Computed values

Crystal	Space group	Case	Method	Remark	Result	expt.
D03-ordered triiron aluminide	-	under 5 GPa	PET-OMat-S (machine-learned potential)	without LO-TO splitting	top optical phonon 375 cm⁻¹	-
orthorhombic MnFe3Co2Ni2	Fmmm, orthorhombic	biaxially strained by +2% in the (001) plane	DFT (LDA)	-	computed band gap 0.00 eV	-
monoclinic ScGaO3	C2/m, monoclinic	-2% uniaxial strain parallel to [100]	DFT-PBEsol	-	energy relative to the unstrained cell 2.354 meV/atom; uniaxial stress, positive in tension -2.963 GPa	-
cubic lead zirconate	Pm-3m, cubic	lattice fixed to that of PbTiO3	DFT-PBEsol	-	mean electron mass 0.24 electron masses	-
rhombohedral gallium phosphide	R-3m, rhombohedral	(10-10) in-plane biaxial strain of -2.4%, no out-of-plane cell relaxation	mBJ	-	computed smallest direct gap 1.784 eV	unstrained GaP (zincblende, F-43m): smallest direct gap = 2.8 eV (Γ15v to Γ1c)
CdZnO2	R3m	+0.5% biaxial strain in the (11-20) plane	DFT-PBE	-	lattice constant a 3.436 Å; lattice constant c 17.31 Å; density 5.936 g/cm³; mean distance to the nearest neighbour 2.052 Å; shortest distance from Cd to its first shell of neighbours 2.195 Å; longest distance from Cd to its first shell of neighbours 2.232 Å	-
AuCu3-type YIn3	-	-	PBE+SOC	-	density of states within about 0.2 eV of the Fermi level 0.475 states/eV per atom	-
L12 PtAu3	Pm-3m	-	DFT-PBE	-	mean Fermi velocity 6.371 10⁵ m/s	-
orthorhombic Ag5InSn2	Pmm2, orthorhombic	-	DFT (LDA)	-	volume 18.8 Å³ per atom	-
cubic NiPd	Pm-3m, cubic	under 1.5 GPa	DFT-r2SCAN	doubtful	density of states within about 0.2 eV of the Fermi level 0.889 states/eV per atom	-
trigonal ScInGaN3	P3m1, trigonal	-	DFT-HSE06	-	computed smallest direct gap 2.979 eV	-
ZrHf3Si4	Cmc21	-	MACE-MPA-0 (machine-learned potential)	-	energy of formation -0.86 eV per atom	-
rutile MgF2	P42/mnm	-3.6% biaxial strain in the (001) plane	PET-OMAD-S+D3(BJ) (machine-learned potential)	-	lowest optical phonon at the zone centre (negative if imaginary) -48.86 cm⁻¹	-
tetragonal InNaO	P4/mmm, tetragonal	biaxially strained by +2.4% in the (001) plane	DFT-PBEsol	-	strain normal to the (001) plane -0.467 %	-
2H-silicon carbide	P63mc, hexagonal	-	DFT-r2SCAN	-	energy of formation -0.36 eV per atom	SiC (phase not stated): formation enthalpy = -15 kcal/mol (298 K)
infinite-layer CaCoO2	P4/mmm, tetragonal	-2% uniaxial strain parallel to [100]	DFT-PBE	-	density of states within about 0.2 eV of the Fermi level 0.750 states/eV per atom; mean Fermi velocity 2.718 10⁵ m/s; spin polarisation near the Fermi level -72.52 %; largest spin moment on one atom 1.617 μB; energy relative to the unstrained cell 2.643 meV/atom; uniaxial stress, positive in tension -3.300 GPa	-